DFT results

Compound  Functional  Electronic mean free path ℓ at T = 300 K [nm]
inverse perovskite InSc₃N  phonons alone in PBEsol, at 300 K  10.8